According to PBE0-D3(BJ)//ωB97X-D3(BJ), the pre-reaction complex of the gas-phase oxidative addition Rh(CH2CHCH2)(CO) + CH3OH → RhH(CH2CHCH2)(CH3O)(CO) (multiplicity: singlet) (remark: not checked against measurements) has an enthalpy change from the free reactants at 298 K of -72.6 kJ mol⁻¹. According to r²SCAN-D4//ωB97X-D3(BJ), the reactant complex of the gas-phase protolysis Ta(NH2)2F3 + NH3 → Ta(NH2)3F2 + HF (singlet) (remark: not checked against measurements) has an enthalpy change from the free reactants at 298 K of -84.7 kJ mol⁻¹. At the ωB97M-V//ωB97X-D3(BJ) level, the precursor complex for gas-phase oxidative addition, Rh(Me-amd)(CO) + HI → RhH(Me-amd)I(CO) (singlet; Me-amd: N,N'-dimethylacetamidinate) (remark: not checked against measurements) shows an enthalpy change from the free reactants at 298 K of -84.6 kJ mol⁻¹. At the ωB97M-V//ωB97X-D3(BJ) level, the pre-reactive complex in the gas-phase reaction of HfI4 with (CH3)3CNH2 forming Hf((CH3)3CNH)I3 and HI (multiplicity: singlet) (remark: not checked against measurements) shows an enthalpy change from the free reactants at 298 K of -89.4 kJ mol⁻¹. According to r²SCAN-D4//ωB97X-D3(BJ), the reactant-side complex of gas-phase oxygen transfer Ru(CO)3 + N2O → RuO(CO)3 + N2 (multiplicity: singlet) (remark: not checked against measurements) has an enthalpy change from the free reactants at 298 K of -94.5 kJ mol⁻¹. At the ωB97M-V//ωB97X-D3(BJ) level, a ligand-transfer intermediate in the gas-phase reaction Pt(CH2CHCH2)2 + AlH3 → PtH(CH2CHCH2) + AlH2(CH2CHCH2) (singlet, with both the reactant and the product bonds) (remark: not checked against measurements) shows an enthalpy change from the free reactants at 298 K of -128.4 kJ mol⁻¹. According to ωB97M-V//ωB97X-D3(BJ), the reactant complex of the gas-phase ligand exchange Si(CH3)3(OCH3) + Al(CH3)3 → Si(CH3)4 + Al(CH3O)(CH3)2 (singlet) (remark: not checked against measurements) has an enthalpy change from the free reactants at 298 K of -83.3 kJ mol⁻¹. According to PBE0-D3(BJ)//ωB97X-D3(BJ), a ligand-transfer intermediate in the gas-phase reaction WO2Cl2 + AlH(CH3)2 → WH(O)2Cl + Al(CH3)2Cl (singlet, with both the reactant and the product bonds) (remark: not checked against measurements) has an enthalpy change from the free reactants at 298 K of -110.7 kJ mol⁻¹. According to ωB97M-V//ωB97X-D3(BJ), the reactant complex of the gas-phase abstraction Cu(P(CH3)3)(acac) + NH2 → Cu(CH3C(O)CHC(CH2)O)(P(CH3)3) + NH3 (doublet; acac: acetylacetonate) (remark: not checked against measurements) has an enthalpy change from the free reactants at 298 K of -105.8 kJ mol⁻¹. At the r²SCAN-D4//ωB97X-D3(BJ) level, the prereaction complex for the ligand exchange Mo(CH2CHCH2)4(g) + Al(CH3)3(g) → Mo(CH2CHCH2)3(CH3)(g) + Al(CH2CHCH2)(CH3)2(g) (multiplicity: singlet) (remark: not checked against measurements) shows an enthalpy change from the free reactants at 298 K of -35.2 kJ mol⁻¹. At the PW6B95-D3(BJ)//ωB97X-D3(BJ) level, the post-reaction complex for the gas-phase ligand metathesis TaH(CH3O)4 + AlH3 → TaH2(CH3O)3 + AlH2(CH3O) (multiplicity: singlet) (remark: not checked against measurements) shows an enthalpy change from the free reactants at 298 K of -159.7 kJ mol⁻¹. At the ωB97M-V//ωB97X-D3(BJ) level, the reactant complex of the gas-phase abstraction Co(tmeda)Cl2 + OH → Co(CH3N(CH3)CH2CHN(CH3)CH3)Cl2 + H2O (triplet; tmeda: tetramethylethylenediamine) (remark: not checked against measurements; spin-contaminated) shows an enthalpy change from the free reactants at 298 K of -114.9 kJ mol⁻¹. According to PW6B95-D3(BJ)//ωB97X-D3(BJ), the product complex of the gas-phase ligand exchange V(N(CH3)2)4 + AlCl3 → V(N(CH3)2)3Cl + Al(N(CH3)2)Cl2 (S = 1/2) (remark: not checked against measurements) has an enthalpy change from the free reactants at 298 K of -191.8 kJ mol⁻¹. At the PBE0-D3(BJ)//ωB97X-D3(BJ) level, the post-reaction complex for the gas-phase ligand metathesis Ti(CH3)Cl3 + Al(C2H5)3 → Ti(C2H5)(CH3)Cl2 + Al(C2H5)2Cl (multiplicity: singlet) (remark: not checked against measurements) shows an enthalpy change from the free reactants at 298 K of -93.2 kJ mol⁻¹. According to PBE0-D3(BJ)//ωB97X-D3(BJ), the product complex of the gas-phase protolysis Rh(Me-amd)(CO)2 + CH3SH → Rh(CH3S)(CO)2 + HMe-amd (singlet; HMe-amd: N,N'-dimethylacetamidine, Me-amd: N,N'-dimethylacetamidinate) (remark: not checked against measurements) has an enthalpy change from the free reactants at 298 K of -104.4 kJ mol⁻¹. According to PBE0-D3(BJ)//ωB97X-D3(BJ), the product complex of the gas-phase protolysis W((CH3)3CN)2(N(CH3)2)2 + HI → W((CH3)3CN)2(N(CH3)2)I + HN(CH3)2 (multiplicity: singlet) (remark: not checked against measurements) has an enthalpy change from the free reactants at 298 K of -132.2 kJ mol⁻¹. According to r²SCAN-D4//ωB97X-D3(BJ), the pre-reaction adduct of the vapor-phase abstraction Nb(N(CH3)2)5 + OH → Nb(CH3NCH2)(N(CH3)2)4 + H2O (S = 1/2) (remark: not checked against measurements) has an enthalpy change from the free reactants at 298 K of -219.5 kJ mol⁻¹. According to r²SCAN-D4//ωB97X-D3(BJ), the entrance-channel complex of the gas-phase Al(CH3)F2 + HF → AlF3 + CH4 protolysis (multiplicity: singlet) (remark: not checked against measurements) has an enthalpy change from the free reactants at 298 K of -59.5 kJ mol⁻¹. At the PW6B95-D3(BJ)//ωB97X-D3(BJ) level, the product complex of the gas-phase ligand exchange Ti(CH3CH(CH3)O)4 + Si2H6 → TiH(CH3CH(CH3)O)3 + CH3CH(CH3)OSiH2SiH3 (multiplicity: singlet) (remark: not checked against measurements) shows an enthalpy change from the free reactants at 298 K of 21.6 kJ mol⁻¹. At the ωB97M-V//ωB97X-D3(BJ) level, the reactant complex of the gas-phase addition Mo((CH3)3CN)2(N(CH3)2)2 + N2H4 → Mo((CH3)3CNH)((CH3)3CN)(N(CH3)2)2(NH2NH) (multiplicity: singlet) (remark: not checked against measurements) shows an enthalpy change from the free reactants at 298 K of -24.7 kJ mol⁻¹. At the PW6B95-D3(BJ)//ωB97X-D3(BJ) level, the entrance-channel complex of the gas-phase W(CH3)6 + Cl → W(CH2)(CH3)5 + HCl abstraction (S = 1/2) (remark: not checked against measurements) shows an enthalpy change from the free reactants at 298 K of -48.6 kJ mol⁻¹. According to r²SCAN-D4//ωB97X-D3(BJ), an intermediate of the gas-phase oxidative addition Rh(hfac)(CO) + CH4 → RhH(hfac)(CH3)(CO) (singlet, with both the old and the new bonds; hfac: hexafluoroacetylacetonate) (remark: not checked against measurements) has an enthalpy change from the free reactants at 298 K of -74.9 kJ mol⁻¹. According to PW6B95-D3(BJ)//ωB97X-D3(BJ), the product complex of the gas-phase protolysis Mo((CH3)3CN)2(N(CH3)2)2 + CH3OH → Mo((CH3)3CN)2(N(CH3)2)(CH3O) + HN(CH3)2 (multiplicity: singlet) (remark: not checked against measurements) has an enthalpy change from the free reactants at 298 K of -62.2 kJ mol⁻¹. According to PW6B95-D3(BJ)//ωB97X-D3(BJ), the reactant complex of the gas-phase ligand exchange WH2Cl4 + BH3 → WH3Cl3 + BH2Cl (singlet) (remark: not checked against measurements) has an enthalpy change from the free reactants at 298 K of -94.4 kJ mol⁻¹. At the PBE0-D3(BJ)//ωB97X-D3(BJ) (ωB97X-V for some structures) level, the reactant complex of the gas-phase ligand exchange NiH(tmeda)Cl + BH3 → NiH2(tmeda) + BH2Cl (triplet; tmeda: tetramethylethylenediamine) (remark: not checked against measurements; a ground state's spin is unsure) shows an enthalpy change from the free reactants at 298 K of -198.2 kJ mol⁻¹. At the PBE0-D3(BJ)//ωB97X-D3(BJ) level, the pre-reaction adduct of the vapor-phase abstraction Sb(N(CH3)2)3 + OH → Sb(CH3NCH2)(N(CH3)2)2 + H2O (S = 1/2) (remark: not checked against measurements) shows an enthalpy change from the free reactants at 298 K of -150.0 kJ mol⁻¹. At the PW6B95-D3(BJ)//ωB97X-D3(BJ) level, the reactant complex of the gas-phase protolysis MnCp2 + CH3C(O)OH → Mn(CH3C(O)O)Cp + CpH (sextet) (remark: not checked against measurements; a ground state's spin is unsure) shows an enthalpy change from the free reactants at 298 K of -27.7 kJ mol⁻¹. According to r²SCAN-D4//ωB97X-D3(BJ), the pre-reaction adduct of the vapor-phase abstraction Zr(N(CH3)2)4 + OH → Zr(CH3NCH2)(N(CH3)2)3 + H2O (S = 1/2) (remark: not checked against measurements) has an enthalpy change from the free reactants at 298 K of -252.0 kJ mol⁻¹. According to PBE0-D3(BJ)//ωB97X-D3(BJ), the reactant complex of the gas-phase ligand exchange Ni(Me-amd)2 + AlH3 → NiH(Me-amd) + AlH2(Me-amd) (singlet; Me-amd: N,N'-dimethylacetamidinate) (remark: not checked against measurements; spin-contaminated) has an enthalpy change from the free reactants at 298 K of -144.0 kJ mol⁻¹. At the r²SCAN-D4//ωB97X-D3(BJ) level, an intermediate of the gas-phase ligand exchange NiH(tmeda)Cl + BH3 → NiH2(tmeda) + BH2Cl (triplet, with both the old and the new bonds; tmeda: tetramethylethylenediamine) (remark: not checked against measurements; a ground state's spin is unsure) shows an enthalpy change from the free reactants at 298 K of -101.4 kJ mol⁻¹. According to PW6B95-D3(BJ)//ωB97X-D3(BJ), the product complex of the gas-phase ligand exchange NbBr5 + Al(N(CH3)2)3 → Nb(N(CH3)2)Br4 + Al(N(CH3)2)2Br (singlet) (remark: not checked against measurements) has an enthalpy change from the free reactants at 298 K of -145.9 kJ mol⁻¹. At the r²SCAN-D4//ωB97X-D3(BJ) level, the prereaction complex for the ligand exchange MoO2Br2(g) + Ga(CH3)3(g) → MoO2(CH3)Br(g) + Ga(CH3)2Br(g) (multiplicity: singlet) (remark: not checked against measurements) shows an enthalpy change from the free reactants at 298 K of -29.3 kJ mol⁻¹.